Simulation summary

r2SCAN predicts that an In atom (bonded to 6 O at 2.14 to 2.29 Å) in amorphous InGaZnO4 generated with a cooling rate of 3 K/ps (pristine structure from quench run 8) (remark: such values missed their lab check, which had only other elements; a learned potential made the glass) has a nuclear quadrupole interaction constant C_Q(¹¹⁵In) of 135 MHz and an electric field gradient asymmetry parameter of 0.51.